Calculated properties

Formula; Space group; Case; Method; Remark; Result
polar orthorhombic (Pca21) ZrO2 with Mg on 3.12% of the cation sites and Nb on 6.25% of the cation sites; -; stress-free, one quasi-random Zr29Nb2MgO64 cell; r²SCAN+rVV10; not checked against measurements; "a lattice parameter 5.262 angstrom; unit-cell edge b 5.044 angstrom; lattice constant c 5.072 angstrom"
surface reaction SiFI(ads) → SiF(ads) + I(ads) on C49-TiSi2(021) with Si termination (lattice parameters a < c < b); -; -; rev-vdW-DF2; not checked against measurements; reaction energy at infinite separation of the adsorbed species -0.76 eV
AgO; P42/mmc; r2SCAN structure; r²SCAN with spin–orbit coupling; -; "G/A (ballistic) across (001) 0.507 ×10¹⁵ S/m²; G/A (ballistic) across (100) 0.342 ×10¹⁵ S/m²; G/A (ballistic) across (110) 0.355 ×10¹⁵ S/m²; G/A (ballistic) across (101) 0.420 ×10¹⁵ S/m²; G/A (ballistic) across (111) 0.401 ×10¹⁵ S/m²"
amorphous phase of In-Ga-Zn-O with 4:2:3 cation stoichiometry; -; "In atom (neighbours O at 2.11, 2.13, 2.14 and 2.22 Å; nearest metal Ga at 3.14 Å; 1.69 Å from the defect) with the most spin in its sphere at an O vacancy holding one H (charge 0; as H on metal; the missing O was bonded to 1 In, 1 Ga and 2 Zn; nearest metals In at 1.7 Å, In at 2.2 Å, In at 2.3 Å, Zn at 2.9 Å and Ga at 3.4 Å)"; LAK on r²SCAN geometries; "not checked against measurements; a learned potential made the glass; the isotropic part lacks core polarization; this form is never the stable one in HSE06"; "Fermi contact term for ¹¹⁵In 2249 MHz; ¹¹⁵In hyperfine coupling tensor principal component (smallest in magnitude) 2160 MHz; principal hyperfine parameter A_ii of ¹¹⁵In (second largest in magnitude) 2163 MHz; principal ¹¹⁵In hyperfine coupling constant of greatest magnitude 2425 MHz"